When the rubidium nitride RbN3 (R-3m, rhombohedral) is calculated with PBEsol, the elastic constant C33 is 39.11 GPa, the elastic constant C44 is 2.49 GPa, the Poisson's ratio (Hill average) is 0.387, the longitudinal speed of sound in a polycrystal is 3.030 km/s, the transverse speed of sound in a polycrystal is 1.303 km/s and the elastic Debye temperature is 153.9 K.
We ran PBEsol on the barium hafnium oxide Ba2HfO4 (I4/mmm, tetragonal) and found that its elastic constant C33 is 207.5 GPa, its elastic constant C44 is 44.94 GPa, its Poisson's ratio (Hill average) is 0.283, its longitudinal speed of sound in a polycrystal is 5.234 km/s, its transverse speed of sound in a polycrystal is 2.877 km/s and its elastic Debye temperature is 376.7 K.